Computed values

[r2SCAN meta-GGA] hcp Pd (space group P63/mmc), (10-10) surface, 9.4 Å film: DOS within ~0.4 eV of EF = 1.444 states/eV per atom
[GGA-PBEsol] rock-salt CdO (remark: doubtful): DOS within ~0.4 eV of EF = 0.054 states/eV per atom
[r2SCAN meta-GGA] tetragonal ThTc2Si2 (space group I4/mmm, No. 139), tin at the silicon position (Sn_Si), under +1.6% of biaxial strain in the (001) plane (on the ordered crystal's own axes), 1 in 10: DOS within ~0.4 eV of EF = 0.853 states/eV per atom
[WC] SbVTe2Se2, atomically thin sheet: DOS within ~0.4 eV of EF = 0.514 states/eV per atom, spin polarisation near the Fermi level = 37.76 %, maximum atom-resolved spin moment = 1.125 μB
[r2SCAN+rVV10] trigonal WZrSeTe3 (space group P3m1, No. 156): DOS within ~0.4 eV of EF = 0.366 states/eV per atom
[GGA-PBEsol] rhombohedral CuGaTe2 (space group R3m, No. 160), phosphorus at the tellurium position (P_Te) (next to 1 Cu and 3 Ga), 7.14% P: DOS within ~0.4 eV of EF = 0.186 states/eV per atom
[GGA-PBEsol] LaYPd5Zn5 (space group P3m1), neutral Pd vacancy (next to 6 Pd and 2 Zn), 36-atom cell: DOS within ~0.4 eV of EF = 0.436 states/eV per atom
[GGA-PBE] InAlSTe2, atomically thin sheet: DOS within ~0.4 eV of EF = 0.301 states/eV per atom
[r2SCAN meta-GGA] rhombohedral ordered InP0.5Sb0.5 (space group R3m, No. 160): DOS within ~0.4 eV of EF = 0.047 states/eV per atom
[GGA-PBE] rhombohedral InAlNSb (space group R3m, No. 160): DOS within ~0.4 eV of EF = 0.230 states/eV per atom
[GGA-PBEsol] Co4HfZrSi4 (space group Cmmm), Ge substituting for Si (site 1 of 2), 25% Ge: DOS within ~0.4 eV of EF = 0.622 states/eV per atom
[r2SCAN meta-GGA] tetragonal TiNbN2 (space group P4/mmm, No. 123): DOS within ~0.4 eV of EF = 0.450 states/eV per atom
[r2SCAN meta-GGA] Li2MgPb (space group Fm-3m), neutral Mg vacancy, 32-atom cell (remark: doubtful): DOS within ~0.4 eV of EF = 0.229 states/eV per atom
[PBE+D3(BJ)] trigonal NbNBr (space group P3m1, No. 156): DOS within ~0.4 eV of EF = 0.476 states/eV per atom
[DFT-LDA] CoNi3Si8 (space group Pm-3m), neutral Ni vacancy, 24-atom cell: DOS within ~0.4 eV of EF = 0.243 states/eV per atom
[GGA-PBEsol] cubic Ta3Ni2Si (space group Fd-3m, No. 227), neutral silicon vacancy (V_Si), 24-atom cell: DOS within ~0.4 eV of EF = 0.872 states/eV per atom